Simulation summary

1. oxygen vacancy with incorporated fluorine near the interface between amorphous ZrO$_{2}$ and the amorphous Al$_{2}$O$_{3}$ beneath it, depth in a-Al$_{2}$O$_{3}$ = 0.1 Å, relative to interface 1: TASK (remark: one site in one model; a metastable level in HSE06; the same calculation in HSE06 missed its lab check) transition level above valence band of amorphous ZrO2 (0/-1) 3.92 eV